First-principles data

Compound	Space group	Case	Functional	Remark	Result
Co(0001) with adsorbed CH3CHCO	-	-	rev-vdW-DF2	-	zero-point energy change on adsorption 0 eV; net Bader charge on the adsorbate -0.68 e; work function change on adsorption (one adsorbate per 0.85 nm²) -0.33 eV; highest harmonic wavenumber of the adsorbate 3023 cm-1
InGaZnO4 (amorphous)	-	O atom (bonded to 2 In, 1 Ga and 1 Zn; 3.78 Å from the defect) at interstitial H (charge -1; as H on metal; nearest metals Zn at 1.8 Å, Ga at 1.8 Å, In at 2.1 Å, In at 2.7 Å and Zn at 3.1 Å)	LAK on r2SCAN geometries	such values missed their lab check; a learned potential made the glass; usually not the lowest form at this charge	quadrupole coupling C_Q of ¹⁷O -1.49 MHz
RuAl	Pm-3m	F trapped at a vacancy of Al, F next to 2 Al and 2 Ru, one Ru atom moved from its own site to a site of Al, including the vacancy's formation, F taken from HF with release of H2, removed Al referred to the pure element	r2SCAN	not checked against measurements	solution energy (without zero-point energy) 4.49 eV; solution energy (with zero-point energy) 4.42 eV
a shorted capacitor of polar (Pca21) Hf0.5Zr0.5O2 (001) between Ta-ended TaN(111) electrodes	-	8 cation planes thick, ordered alloy, rock-salt TaN strained to fit the film, abrupt single-domain model, polarization counted from cubic fluorite, polarized from bottom to top, with one O moved from the film's outermost layer into the electrode at the bottom interface, one per 79 Å², neutral cell	r2SCAN+rVV10	not checked against measurements; an electrode reconstructed; the defect is spread over several sites	distance from the moved O to the nearest N (after relaxation) 2.76 Å